Formula & Case & Method & Remark & Adsorption energy E$_{ads}$ (negative = exothermic) [eV] \\
\hline
pyridine adsorbed on amorphous SiO2 with 4.1 OH per nm² & coverage 0.69 × 10¹⁴ cm⁻², molecular state & CCSD(T)-corrected RPA+rSE//r²SCAN+rVV10 & this method missed its lab check; one small patch, and a learned potential made the glass; the surface is metastable, as it has a lower form & -1.07 \\